First-principles data

Compound  Space group  Theory  Average volume per atom [A^3/atom]
tetragonal SrIrN (strontium iridium nitride)  #131  DFT-r2SCAN  18.6